compound; space group; system; functional; remark; result
amorphous phase of Ta48Al12N40; -; rapidly cooled from the liquid state; PBEsol; a learned potential made the glass; "minimum Al–Al nearest-neighbour separation 2.54 angstrom; smallest distance between aluminum and nitrogen atoms 1.81 angstrom; smallest distance between aluminum and tantalum atoms 2.53 angstrom; minimum N–N nearest-neighbour separation 2.44 angstrom; smallest distance between nitrogen and tantalum atoms 1.93 angstrom; minimum Ta–Ta nearest-neighbour separation 2.62 angstrom"
TiSi2 (titanium disilicide); Fddd; randomly distributed Al_Si substitutional defects, c = 2.9/100 per lattice site, or 4% relative to Si sites only; PBEsol; -; "d_min(Al–Al) 2.61 angstrom; closest Al···Ti contact 2.59 angstrom; closest Al···Si contact 2.52 angstrom; d_min(Ti–Ti) 3.07 angstrom; closest Ti···Si contact 2.49 angstrom; d_min(Si–Si) 2.49 angstrom"